Computed values

Crystal; Case; Theory; Remark; Result
amorphous InGaZnO4 of low density (5.53 g/cm³); O atom (bonded to 2 In and 1 Zn at 2.01 to 2.11 Å), defect-free, quenched sample 8; LAK on r2SCAN geometries; "such values missed their lab check; a learned potential made the glass"; oxygen-17 quadrupolar coupling C_Q 4.74 MHz
initially clean asymmetric-dimer Si(100)-p(2×2) with Cl added to a coverage of 1.7 × 10¹⁴ atoms/cm²; recoil ejection of Cl from the surface, 1.18 nm² slab at 0 K, outermost Cl launched along the outward normal, 1 bond to substrate Si; PBEsol on r2SCAN geometries; the same calculation in r2SCAN missed its lab check on differences between elements' cohesive energies; rigid dissociation energy for loss of neutral Cl (no atoms relaxed) 4.35 eV
amorphous In-Ga-Zn oxide (In:Ga:Zn = 1:1:2); "Zn atom (bonded to 4 O; 3.07 Å from the defect) at an O vacancy holding two H (charge 0; as two H on metals; the missing O was bonded to 2 In and 2 Zn; nearest metals Zn at 2.1 Å, Zn at 2.2 Å, In at 2.2 Å, In at 2.5 Å and Zn at 3.5 Å)"; HSE06 on r2SCAN geometries; "such values missed their lab check; a learned potential made the glass"; C_Q(⁶⁷Zn) 26.8 MHz
gaseous ZrH2; name: zirconium dihydride; CCSD(T)//ωB97X-D3(BJ); "not checked against measurements; spin-contaminated"; vertical EA 0.75 eV
solid Zr(C7H7)2Cl2 (C7H7 has SMILES C=Cc1cc[cH-]c1); molecular crystal, space group C2/c, 2 formula units per primitive cell; rev-vdW-DF2; "this method missed its lab check on differences between like compounds; melting and decomposition are ignored; this method overstates metal-organics' vapor pressures, on average over tenfold; this functional's sublimation energies depend on the pseudopotentials"; "log10 of the vapor pressure in Pa at 25 °C -5.8; log10 of the vapor pressure in Pa at 125 °C -0.1; log10 of the vapor pressure in Pa at 175 °C 1.8; log10 of the vapor pressure in Pa at 225 °C 3.3; solid–vapour equilibrium temperature at 1 Torr 458 K"
wurtzite AlN doped with 8.33% In on the cation sites, with the dopants aligned in continuous columns along the c axis; zero stress, Al44In4N48 supercell, homogeneous polarization switching via the layered hexagonal phase; r2SCAN+rVV10; -; "mean anion shift relative to the cation sublattice 1.196 angstrom; path-averaged effective charge of an anion -2.97 e"
the gas-phase dissociative electron attachment e⁻ + SbOF → SbF + O⁻; -; B2GP-PLYP-D3(BJ)//ωB97X-D3(BJ); not checked against measurements; thermochemical threshold at 0 K 3.38 eV
CHCHC adsorbed on Ru(0001) precovered with 11.8 O per nm²; 1.02 nm² cell; optB88-vdW//rev-vdW-DF2; "the same calculation in rev-vdW-DF2 missed its lab check on clean surfaces; the layer rearranges into a higher form than its reference, and a lower one may exist"; "ΔE_form (ref. CH4(g) and H2(g)) 4.52 eV; change in E_ads with respect to the pristine surface (positive = less strongly bound) 1.83 eV"